Calculated properties

- hydroxylated wurtzite ZnO(0001) surface with 5.6 OH per nm² in bridge sites, surface Zn atom (bonded to 4 O; 1.2 Å below the adsorbate-free surface's top heavy atom) beside intact adsorbed H2S, surface coverage 0.92 nm⁻²: r2SCAN+rVV10 (remark: the slab has an unscreened polarization field; at best metastable, as a reacted form is lower; a bond of the surface opens) Zn-O bond length (min) 1.92 angstrom, longest Zn–O bond 2.03 angstrom